Simulation summary

Compound & System & Theory & Remark & 0 K thermochemical threshold energy [eV] \\
\hline
gas-phase reaction e + ReOCl3 → ReCl3 + O⁺ + 2e & - & r²SCAN-D4//ωB97X-D3(BJ) & not checked against measurements & 20.31 \\
gas-phase dissociative ionization e⁻ + Ta(O)Me3 → TaMe3⁺ + O + 2 e⁻ & - & r²SCAN-D4//ωB97X-D3(BJ) & not checked against measurements & 14.80 \\
electron-impact ion-pair formation from gas-phase SiCl2Br2 giving SiClBr2⁺ and Cl⁻ & - & PBE0-D3(BJ)//ωB97X-D3(BJ) & not checked against measurements & 8.68 \\
the gas-phase dissociative electron attachment e⁻ + TiF3(NH3) → TiF2(NH3) + F⁻ & - & B2GP-PLYP-D3(BJ)//ωB97X-D3(BJ) & not checked against measurements & 2.79 \\
gas-phase DEA reaction e⁻ + BiH → Bi⁻ + H & - & PBE0-D3(BJ)//ωB97X-D3(BJ) & not checked against measurements & 1.06 \\
gas-phase dissociative electron attachment e⁻ + Zr(OMe)3(SMe) → Zr(OMe)3 + SMe⁻ & - & r²SCAN-D4//ωB97X-D3(BJ) & not checked against measurements & 1.85 \\
the gas-phase dissociative ionization e⁻ + ZnCl(dmae) → ZnCl + dmae⁺ (rearranged) + 2 e⁻ & dmae: 2-dimethylaminoethoxo & B2GP-PLYP-D3(BJ)//ωB97X-D3(BJ) & not checked against measurements & 9.10 \\
gas-phase dissociative ionization e⁻ + tBu-dad → (CH3)2CNCHCHNC(CH3)3⁺ (rearranged) + CH3 + 2 e⁻ & parent molecule: 1,4-di-tert-butyl-1,4-diazabutadiene & ωB97M-V//ωB97X-D3(BJ) & - & 8.19 \\
gas-phase dissociative electron attachment e⁻ + GeEt2 → GeEt + C2H5⁻ & - & PBE0-D3(BJ)//ωB97X-D3(BJ) & not checked against measurements & 2.85 \\
gas-phase reaction e + FeCl(CO) → Fe(CO) + Cl⁺ + 2e & - & B2GP-PLYP-D3(BJ)//ωB97X-D3(BJ) & not checked against measurements; spin-contaminated; a ground state's spin is unsure & 17.28 \\
gas-phase dissociative electron attachment e⁻ + ZnH(NEt2) → Zn(NEt2)⁻ + H & - & r²SCAN-D4//ωB97X-D3(BJ) & not checked against measurements & 2.18 \\
gas-phase dissociative ionization e⁻ + CH2NH2 → CH2=NH⁺ + H + 2 e⁻ & parent molecule: aminomethyl radical & B2GP-PLYP-D3(BJ)//ωB97X-D3(BJ) & not checked against measurements & 11.41 \\
electron-impact ion-pair formation from gas-phase MnF3 giving MnF2⁺ and F⁻ & - & CCSD(T)//ωB97X-D3(BJ) & not checked against measurements & 11.05 \\
electron-attachment-induced fragmentation of vapor-phase NbF2Cl3 into NbFCl3⁻ and neutral F & - & PBE0-D3(BJ)//ωB97X-D3(BJ) & not checked against measurements & 2.34 \\
gas-phase reaction e + IrH2 → IrH + H⁺ + 2e & - & r²SCAN-D4//ωB97X-D3(BJ) & not checked against measurements & 16.73 \\
gas-phase dissociative ionization e⁻ + SiH3Ph → SiH3 + Ph⁺ + 2 e⁻ & - & r²SCAN-D4//ωB97X-D3(BJ) & not checked against measurements & 12.04 \\
gas-phase dissociative ionization e⁻ + RhCp(CO)(PH3) → RhCp(PH3)⁺ + CO + 2 e⁻ & - & B2GP-PLYP-D3(BJ)//ωB97X-D3(BJ) & not checked against measurements & 8.86 \\
gas-phase dissociative ionization e⁻ + GeH2Et → GeH2 + C2H5⁺ + 2 e⁻ & - & B2GP-PLYP-D3(BJ)//ωB97X-D3(BJ) & not checked against measurements & 10.11 \\
the gas-phase dissociative electron attachment e⁻ + GeMeBr → GeMe + Br⁻ & - & PBE0-D3(BJ)//ωB97X-D3(BJ) & not checked against measurements & 0.34 \\
electron-impact cracking of Ga(OH)2 gas to Ga(OH)⁺ + OH + 2e⁻ & - & B2GP-PLYP-D3(BJ)//ωB97X-D3(BJ) & not checked against measurements & 11.73 \\
dissociative ionization of gaseous Y(OH) to Y + OH⁺ + 2 e⁻ by electron impact & - & r²SCAN-D4//ωB97X-D3(BJ) & not checked against measurements; an atom's spin-orbit lowering may be too small & 18.27 \\
gas-phase dissociative ionization e⁻ + Mo(EtCp)2H2 → Mo(EtCp)H2 + EtCp⁺ + 2 e⁻ & - & r²SCAN-D4//ωB97X-D3(BJ) & not checked against measurements; a ground state's spin is unsure & 12.48 \\
gas-phase dissociative ionization e⁻ + SiCpCl → SiCp + Cl⁺ + 2 e⁻ & - & B2GP-PLYP-D3(BJ)//ωB97X-D3(BJ) & not checked against measurements & 17.39 \\
gas-phase dissociative ionization e⁻ + Sb(vinyl) → Sb + C2H3⁺ + 2 e⁻ & - & B2GP-PLYP-D3(BJ)//ωB97X-D3(BJ) & not checked against measurements & 11.05 \\
NH2⁻ formation from SeBr(NH2) by gas-phase DEA with loss of neutral SeBr & - & r²SCAN-D4//ωB97X-D3(BJ) & not checked against measurements & 1.89 \\
gas-phase EI fragmentation CHF2Br + e⁻ → [CHFBr]⁺ + F + 2e⁻ & - & B2GP-PLYP-D3(BJ)//ωB97X-D3(BJ) & this method's mean absolute error is over its lab check's limit & 13.22 \\
electron-attachment-induced fragmentation of vapor-phase BClBr into BBr⁻ and neutral Cl & - & PBE0-D3(BJ)//ωB97X-D3(BJ) & not checked against measurements & 3.48 \\
gas-phase dissociative electron attachment e⁻ + Hf(NEt2)3 → Hf(NEt2)2 + NEt2⁻ & - & PBE0-D3(BJ)//ωB97X-D3(BJ) & not checked against measurements & 3.37 \\
gas-phase dissociative ionization e⁻ + Ta(OMe)5 → Ta(OMe)4⁺ + OCH3 + 2 e⁻ & - & ωB97M-V//ωB97X-D3(BJ) & not checked against measurements & 8.89 \\
the gas-phase dissociative ionization e⁻ + SiMe3(OAc) → SiMe3 + OAc⁺ (rearranged) + 2 e⁻ & - & r²SCAN-D4//ωB97X-D3(BJ) & not checked against measurements & 12.81 \\
gas-phase ion-pair formation e⁻ + HfPh(OMe)3 → Hf(OMe)3⁺ + Ph⁻ + e⁻ & - & B2GP-PLYP-D3(BJ)//ωB97X-D3(BJ) & not checked against measurements & 8.79 \\
gas-phase dissociative electron attachment e⁻ + AsH2(NHtBu) → AsH(NHtBu)⁻ + H & - & CCSD(T)//ωB97X-D3(BJ) & not checked against measurements & 1.92 \\